## tetragonal Pb3ZrTi2O9 (lead zirconium titanium oxide) (No. 99), Pb-site Ga (site 2 of 3), substitution level 1/6
GGA-PBE results
remark: doubtful: it includes the strain energy of another functional's geometry
energy of substitution: 1.0 eV

## dhcp Co(0001) surface, 6.0 Å thick film
r2SCAN meta-GGA results
near-Fermi-level density of states (DOS, window half-width ≈ 0.2 eV): 0.908 states/eV per atom
electron spin polarization in an energy window around EF: -72.41 %
highest spin moment of any atom: 1.870 Bohr magnetons